Calculated properties

r2SCAN+SOC run on monoclinic WMo2ZrTe8 (Pm) (remark: doubtful: it includes the strain energy of another functional's geometry) finished: mixing energy relative to ZrMo3Te8 and ZrW3Te8 in the Pm structure = -1.511 meV atom⁻¹
PBEsol run on Ag4Cu3Al (Pmm2), Cd substituting for Ag (next to 10 Ag and 2 Cu), 6.25% Cd finished: cell parameter a = 2.827 angstrom, cell length b = 8.780 angstrom, unit-cell parameter c = 4.708 angstrom, mean dopant–neighbour distance over the 12 closest atoms = 2.808 angstrom, relative variation of the volume per atom = 0.590 %